[TASK] cubic GaSb, shear strain of +3.6% between the [001] and [110] directions: calculated band gap = 0.6 eV [observed: unstrained GaSb (ZnS type, F-43m): band gap = 0.7 eV (298 K)]
[DFT-HSE06] orthorhombic InVO4: calculated band gap = 4.8 eV
[r2SCAN0+SOC] weberite-type La3TaO7 (Cmcm), [010] axis strained by -3%, remaining dimensions unchanged: calculated band gap = 5.9 eV [observed: unstrained La3TaO7 (orthorhombic weberite, Cmcm): band gap = 4.6 eV]
[HSE06+D3] ordered Si0.5Ge0.5Cl2 (Pmn21), (100)-plane biaxial strain: +3%: calculated band gap = 2.9 eV
[HISS] La2Zn2Al4SiGe (Amm2): calculated band gap = 0.0 eV
[DFT-HSE06] InAl5As4P2 (P3m1): calculated band gap = 2.2 eV
[DFT (LDA)] Zr6GaGe (P-6m2): calculated band gap = 0.0 eV
[DFT-PBEsol] YCuSnSe2S (Cc), (100) biaxial strain, ε_∥ = +2.4%, ε_⊥ = 0: calculated band gap = 1.0 eV